First-principles data

crystal & symmetry & case & functional & result \\
\hline
KCu4Se3 & P4/mmm & spin-orbit: if heavy & phonons alone in r2SCAN, at 300 K & phonon-limited electrical resistivity at 300 K (r2SCAN, including any spin-orbit correction) 81.78 uOhm cm; electron λ$_{mfp}$ (300 K, r2SCAN, any SOC correction applied) 4.4 nm \\
Pd$_3$BeZn$_2$ & P4/mmm & spin-orbit: if heavy & phonons alone in r2SCAN, at 300 K & phonon-limited electrical resistivity at 300 K (r2SCAN, including any spin-orbit correction) 4.63 uOhm cm; electron λ$_{mfp}$ (300 K, r2SCAN, any SOC correction applied) 27.1 nm \\
Ba$_5$ZrNb$_3$O$_{13}$ & I4mm & spin-orbit: if heavy & phonons alone in r2SCAN, at 300 K & phonon-limited electrical resistivity at 300 K (r2SCAN, including any spin-orbit correction) 29.78 uOhm cm; electron λ$_{mfp}$ (300 K, r2SCAN, any SOC correction applied) 9.0 nm \\
Ca$_3$AlN & Pm$\bar{3}$m & spin-orbit: if heavy & phonons alone in r2SCAN, at 300 K & phonon-limited electrical resistivity at 300 K (r2SCAN, including any spin-orbit correction) 27.90 uOhm cm; electron λ$_{mfp}$ (300 K, r2SCAN, any SOC correction applied) 6.3 nm \\
LiTi3N4 & Pm-3m & spin-orbit: if heavy & phonons alone in r2SCAN, at 300 K & phonon-limited electrical resistivity at 300 K (r2SCAN, including any spin-orbit correction) 23.76 uOhm cm; electron λ$_{mfp}$ (300 K, r2SCAN, any SOC correction applied) 7.0 nm \\
CsAuZn$_2$ & R3m & spin-orbit: if heavy & the Boltzmann equation for a metal (on r2SCAN's electron-phonon coupling, with PBEsol's spin-orbit correction) & phonon-limited electrical resistivity at 300 K (r2SCAN, including any spin-orbit correction) 24.81 uOhm cm; phonon-limited electrical resistivity at 300 K in the lowest-resistivity direction 17.16 uOhm cm; resistivity anisotropy ρ$_{max}$/ρ$_{min}$ 13.50; electron λ$_{mfp}$ (300 K, r2SCAN, any SOC correction applied) 8.2 nm; Drude momentum relaxation time of electrons at 300 K in r2SCAN, with any spin-orbit coupling correction included 8.6 fs; r2SCAN square-wire resistivity ρ (w = 8 nm, T = 300 K, any SOC correction included) 27.9 uOhm cm \\
CrB-type NbB & Cmcm & spin-orbit: if heavy & phonons alone in r2SCAN, at 300 K & phonon-limited electrical resistivity at 300 K (r2SCAN, including any spin-orbit correction) 9.69 uOhm cm; electron λ$_{mfp}$ (300 K, r2SCAN, any SOC correction applied) 16.2 nm \\
RuB & P$\bar{6}$m2 & spin-orbit: if heavy & phonons alone in r2SCAN, at 300 K & phonon-limited electrical resistivity at 300 K (r2SCAN, including any spin-orbit correction) 6.58 uOhm cm; electron λ$_{mfp}$ (300 K, r2SCAN, any SOC correction applied) 16.7 nm \\
Nb2Si3As & P4mm & spin-orbit: if heavy & phonons alone in r2SCAN, at 300 K & phonon-limited electrical resistivity at 300 K (r2SCAN, including any spin-orbit correction) 21.26 uOhm cm; electron λ$_{mfp}$ (300 K, r2SCAN, any SOC correction applied) 12.0 nm \\
Ti$_2$Ag$_5$C & P$\bar{3}$m1 & spin-orbit: if heavy & phonons alone in r2SCAN, at 300 K & phonon-limited electrical resistivity at 300 K (r2SCAN, including any spin-orbit correction) 16.61 uOhm cm; electron λ$_{mfp}$ (300 K, r2SCAN, any SOC correction applied) 11.7 nm \\
L10 PtCd & - & spin-orbit: if heavy & the Boltzmann equation for a metal (on r2SCAN's electron-phonon coupling, with PBEsol's spin-orbit correction) & phonon-limited electrical resistivity at 300 K (r2SCAN, including any spin-orbit correction) 4.31 uOhm cm; phonon-limited electrical resistivity at 300 K in the lowest-resistivity direction 3.20 uOhm cm; resistivity anisotropy ρ$_{max}$/ρ$_{min}$ 1.63; electron λ$_{mfp}$ (300 K, r2SCAN, any SOC correction applied) 29.1 nm; Drude momentum relaxation time of electrons at 300 K in r2SCAN, with any spin-orbit coupling correction included 24.1 fs; r2SCAN square-wire resistivity ρ (w = 8 nm, T = 300 K, any SOC correction included) 15.6 uOhm cm \\
TaWMo$_2$ & Fm$\bar{3}$m & spin-orbit: if heavy & the Boltzmann equation for a metal (on r2SCAN's electron-phonon coupling, with PBEsol's spin-orbit correction) & phonon-limited electrical resistivity at 300 K (r2SCAN, including any spin-orbit correction) 5.49 uOhm cm; ρ$_{ph}$(300 K) along the best-conducting direction (r2SCAN, SOC-corrected where applicable) 5.49 uOhm cm; resistivity anisotropy ρ$_{max}$/ρ$_{min}$ (r2SCAN, with any spin-orbit correction) 1.00; electron mean free path at 300 K 18.0 nm; Drude momentum relaxation time of electrons at 300 K in r2SCAN, with any spin-orbit coupling correction included 18.7 fs; r2SCAN square-wire resistivity ρ (w = 8 nm, T = 300 K, any SOC correction included) 18.2 uOhm cm \\
Pd$_2$Ag$_3$Zn & P4/mmm & spin-orbit: if heavy & phonons alone in r2SCAN, at 300 K & phonon-limited electrical resistivity at 300 K (r2SCAN, including any spin-orbit correction) 2.58 uOhm cm; electron λ$_{mfp}$ (300 K, r2SCAN, any SOC correction applied) 46.2 nm \\
Zr$_2$Si & I4/mcm & spin-orbit: if heavy & phonons alone in r2SCAN, at 300 K & phonon-limited electrical resistivity at 300 K (r2SCAN, including any spin-orbit correction) 20.43 uOhm cm; electron λ$_{mfp}$ (300 K, r2SCAN, any SOC correction applied) 9.9 nm \\
TcRuB$_4$ & Pmmn & spin-orbit: if heavy & phonons alone in r2SCAN, at 300 K & phonon-limited electrical resistivity at 300 K (r2SCAN, including any spin-orbit correction) 10.86 uOhm cm; electron λ$_{mfp}$ (300 K, r2SCAN, any SOC correction applied) 14.4 nm \\
TiCo$_4$Be$_3$ & Im$\bar{3}$m & spin-orbit: if heavy & phonons alone in r2SCAN, at 300 K & phonon-limited electrical resistivity at 300 K (r2SCAN, including any spin-orbit correction) 8.27 uOhm cm; electron λ$_{mfp}$ (300 K, r2SCAN, any SOC correction applied) 14.8 nm \\
beta1-NiZn & P4/mmm & spin-orbit: if heavy & phonons alone in r2SCAN, at 300 K & phonon-limited electrical resistivity at 300 K (r2SCAN, including any spin-orbit correction) 3.73 uOhm cm; electron λ$_{mfp}$ (300 K, r2SCAN, any SOC correction applied) 28.6 nm \\
ScTe$_2$ & Immm & spin-orbit: if heavy & the Boltzmann equation for a metal (on r2SCAN's electron-phonon coupling, with PBEsol's spin-orbit correction) & phonon-limited electrical resistivity at 300 K (r2SCAN, including any spin-orbit correction) 46.36 uOhm cm; phonon-limited electrical resistivity at 300 K in the lowest-resistivity direction 18.21 uOhm cm; resistivity anisotropy ρ$_{max}$/ρ$_{min}$ 35.39; electron λ$_{mfp}$ (300 K, r2SCAN, any SOC correction applied) 5.6 nm; Drude momentum relaxation time of electrons at 300 K in r2SCAN, with any spin-orbit coupling correction included 7.7 fs; r2SCAN square-wire resistivity ρ (w = 8 nm, T = 300 K, any SOC correction included) 20.7 uOhm cm \\
ZrGeSi & Cmcm & spin-orbit: if heavy & phonons alone in r2SCAN, at 300 K & phonon-limited electrical resistivity at 300 K (r2SCAN, including any spin-orbit correction) 20.50 uOhm cm; electron λ$_{mfp}$ (300 K, r2SCAN, any SOC correction applied) 15.2 nm \\
RbLiScIn$_3$Te$_6$ & R3m & spin-orbit: if heavy & the Boltzmann equation for a metal (on r2SCAN's electron-phonon coupling, with PBEsol's spin-orbit correction) & phonon-limited electrical resistivity at 300 K (r2SCAN, including any spin-orbit correction) 72.22 uOhm cm; ρ$_{ph}$(300 K) along the best-conducting direction (r2SCAN, SOC-corrected where applicable) 48.67 uOhm cm; resistivity anisotropy ρ$_{max}$/ρ$_{min}$ (r2SCAN, with any spin-orbit correction) 45.57; electron λ$_{mfp}$ (300 K, r2SCAN, any SOC correction applied) 9.7 nm; Drude momentum relaxation time of electrons at 300 K in r2SCAN, with any spin-orbit coupling correction included 10.2 fs; r2SCAN square-wire resistivity ρ (w = 8 nm, T = 300 K, any SOC correction included) 73.1 uOhm cm \\
Pd6Zn7 & Immm & spin-orbit: if heavy & phonons alone in r2SCAN, at 300 K & phonon-limited electrical resistivity at 300 K (r2SCAN, including any spin-orbit correction) 5.88 uOhm cm; electron λ$_{mfp}$ (300 K, r2SCAN, any SOC correction applied) 22.7 nm \\
Nb2In11S4 & P-3m1 & spin-orbit: if heavy & phonons alone in r2SCAN, at 300 K & phonon-limited electrical resistivity at 300 K (r2SCAN, including any spin-orbit correction) 40.37 uOhm cm; electron λ$_{mfp}$ (300 K, r2SCAN, any SOC correction applied) 4.2 nm \\
LiAg$_4$Au$_4$ & I4/mmm & spin-orbit: if heavy & the Boltzmann equation for a metal (on r2SCAN's electron-phonon coupling, with PBEsol's spin-orbit correction) & phonon-limited electrical resistivity at 300 K (r2SCAN, including any spin-orbit correction) 5.58 uOhm cm; ρ$_{ph}$(300 K) along the best-conducting direction (r2SCAN, SOC-corrected where applicable) 5.16 uOhm cm; resistivity anisotropy ρ$_{max}$/ρ$_{min}$ (r2SCAN, with any spin-orbit correction) 1.29; electron λ$_{mfp}$ (300 K, r2SCAN, any SOC correction applied) 24.0 nm; Drude momentum relaxation time of electrons at 300 K in r2SCAN, with any spin-orbit coupling correction included 21.0 fs; r2SCAN square-wire resistivity ρ (w = 8 nm, T = 300 K, any SOC correction included) 19.2 uOhm cm \\
K$_2$BaTe & I4/mmm & spin-orbit: if heavy & the Boltzmann equation for a metal (on r2SCAN's electron-phonon coupling, with PBEsol's spin-orbit correction) & phonon-limited electrical resistivity at 300 K (r2SCAN, including any spin-orbit correction) 19.42 uOhm cm; phonon-limited electrical resistivity at 300 K in the lowest-resistivity direction 13.02 uOhm cm; resistivity anisotropy ρ$_{max}$/ρ$_{min}$ 89.67; electron λ$_{mfp}$ (300 K, r2SCAN, any SOC correction applied) 23.8 nm; Drude momentum relaxation time of electrons at 300 K in r2SCAN, with any spin-orbit coupling correction included 43.8 fs; r2SCAN square-wire resistivity ρ (w = 8 nm, T = 300 K, any SOC correction included) 41.7 uOhm cm \\
NiTe & R3m & spin-orbit: if heavy & the Boltzmann equation for a metal (on r2SCAN's electron-phonon coupling, with PBEsol's spin-orbit correction) & phonon-limited electrical resistivity at 300 K (r2SCAN, including any spin-orbit correction) 25.46 uOhm cm; ρ$_{ph}$(300 K) along the best-conducting direction (r2SCAN, SOC-corrected where applicable) 13.40 uOhm cm; resistivity anisotropy ρ$_{max}$/ρ$_{min}$ (r2SCAN, with any spin-orbit correction) 3.45; electron λ$_{mfp}$ (300 K, r2SCAN, any SOC correction applied) 7.2 nm; Drude scattering time τ at 300 K 14.7 fs; r2SCAN square-wire resistivity ρ (w = 8 nm, T = 300 K, any SOC correction included) 21.5 uOhm cm \\
Sc5MgB4N4 & R-3m & spin-orbit: if heavy & phonons alone in r2SCAN, at 300 K & phonon-limited electrical resistivity at 300 K (r2SCAN, including any spin-orbit correction) 33.75 uOhm cm; electron λ$_{mfp}$ (300 K, r2SCAN, any SOC correction applied) 13.4 nm \\
Zr$_3$BeB$_3$N & R3m & spin-orbit: if heavy & phonons alone in r2SCAN, at 300 K & phonon-limited electrical resistivity at 300 K (r2SCAN, including any spin-orbit correction) 16.21 uOhm cm; electron λ$_{mfp}$ (300 K, r2SCAN, any SOC correction applied) 19.6 nm \\
Li$_3$Co$_4$Si$_8$ & Pm$\bar{3}$m & spin-orbit: if heavy & phonons alone in r2SCAN, at 300 K & phonon-limited electrical resistivity at 300 K (r2SCAN, including any spin-orbit correction) 9.62 uOhm cm; electron λ$_{mfp}$ (300 K, r2SCAN, any SOC correction applied) 27.6 nm \\
C54 TiSi2 & Fddd & spin-orbit: if heavy & phonons alone in r2SCAN, at 300 K & phonon-limited electrical resistivity at 300 K (r2SCAN, including any spin-orbit correction) 11.15 uOhm cm; electron λ$_{mfp}$ (300 K, r2SCAN, any SOC correction applied) 12.1 nm \\
Y$_2$AlGe$_2$ & P4/mbm & spin-orbit: if heavy & phonons alone in r2SCAN, at 300 K & phonon-limited electrical resistivity at 300 K (r2SCAN, including any spin-orbit correction) 56.49 uOhm cm; electron λ$_{mfp}$ (300 K, r2SCAN, any SOC correction applied) 4.9 nm \\
Sr$_2$N & R$\bar{3}$m & spin-orbit: if heavy & phonons alone in r2SCAN, at 300 K & phonon-limited electrical resistivity at 300 K (r2SCAN, including any spin-orbit correction) 8.45 uOhm cm; electron λ$_{mfp}$ (300 K, r2SCAN, any SOC correction applied) 44.7 nm \\
ZrSi2 & Cmcm & spin-orbit: if heavy & phonons alone in r2SCAN, at 300 K & phonon-limited electrical resistivity at 300 K (r2SCAN, including any spin-orbit correction) 17.05 uOhm cm; electron λ$_{mfp}$ (300 K, r2SCAN, any SOC correction applied) 15.0 nm \\